Simulation summary

| formula | symmetry | case | method | remark | valence band maximum below the vacuum level [eV] | observed |
|---|---|---|---|---|---|---|
| zinc-blende aluminum arsenide | - | (110) face, 8.0 Å thick film | DFT (LDA) | - | 5.56 | AlAs (F-43m): ionisation energy = 6 eV |
| rock-salt sodium chloride | - | (001) face, 11.2 Å thick film | DFT-PBEsol | - | 6.71 | NaCl (Fm-3m): ionisation energy = 9 eV |
| GeSiO4 | Cmmm | (100) surface, 6.1 Å film | DFT-r2SCAN | - | 8.58 | - |
| CaBiS2F | - | atomically thin sheet | DFT-r2SCAN | - | 5.07 | - |
| SnGeBi4Te8 | No. 8 | atomically thin sheet, layer count 1 | PBE+D3(BJ) | doubtful | 5.07 | - |
| InAlP2 (indium aluminum phosphide) | - | slab model of the (11-20) surface, around 8 Å thick, {110} surface in the parent cubic setting | HSE03 | - | 5.85 | - |
| monoclinic GaAlO3 | C2/m | (110) surface, 8.7 Å film | HSE06@PBE | - | 8.07 | - |
| Na2ClF | No. 123 | (110) face, 8.0 Å thick film | DFT-PBE | - | 6.70 | - |
| CsCNO | No. 62 | (010) face, 9.6 Å thick film | PBE+D4 | - | 5.46 | - |
| TiBrCl | P4/nmm | (100) surface, 11.5 Å film | DFT-HSE06 | - | 5.97 | - |
| wurtzite gallium nitride | - | (10-10) face, 11.2 Å thick film | DFT-PBE | - | 5.66 | GaN (P63mc): ionisation energy = 7.5 eV (p-type; sum of electron affinity and band gap) |
| LiBeP (lithium beryllium phosphide) | No. 129 | (100) face, 3.6 Å thick film | HSE06@PBE | - | 4.53 | - |
| trigonal tellurium | No. 152 | (0001) face, 11.9 Å thick film | DFT-HSE06 | - | 5.39 | Te (P3121): ionisation energy = 4.9 eV (photoemission threshold) |
| tetragonal hafnium oxide | - | (100) face, 5.3 Å thick film | MS2 | - | 4.54 | - |
| Ga5PAs4 | R3m | (11-20) surface, 8.1 Å film | r²SCAN+D3(BJ)-ATM | - | 5.30 | - |
| Al2AsSb | No. 160 | (11-20) face, 10.6 Å thick film | LAK | - | 5.19 | - |